Calculated properties

Task: estimate the r2SCAN result for the (01-12) surface of SrO (R-3m) (remark: on (01−12), next to O and Sr).
Answer: dissociative chemisorption energy of H2 with fragments on neighbouring sites at the r²SCAN level -0.70 eV

Q: What does r2SCAN give for monoclinic CsSrMnCrN4 (P2_1)?
A: The ΔEf is -0.56 eV atom⁻¹.

Q: What does r2SCAN+rVV10 give for tetragonal ordered Hg0.5Cd0.5S (I-42d)?
A: The cell volume per atom is 25.3 A^3/atom.

Task: estimate the r2SCAN result for orthorhombic Rb3InSb2 (Ibam).
Answer: theoretical density 3.87 g/cm³, E_hull (compound itself excluded from the hull) -15 meV atom⁻¹ and cohesive energy (E_coh) 2.20 eV atom⁻¹

Q: What does r2SCAN give for Ti2Al5Ge (P-4m2)?
A: The shear elastic modulus is 99 GPa and the Young's modulus of elasticity is 232 GPa.

Q: What does r2SCAN+rVV10 give for the tetragonal AcCuAs2 (112) surface (I4/mmm)?
A: The surface energy per unit area is 1.06 J m⁻².

Q: What does r2SCAN give for monoclinic Ag2CO3 (P2_1/m)?
A: The bulk elastic modulus is 65 GPa.

Task: estimate the DD-RSH-CAM with spin-orbit coupling result for scheelite-type BaWO4 (I4_1/a).
Answer: calculated Eg^dir − Eg (DD-RSH-CAM) 0.07 eV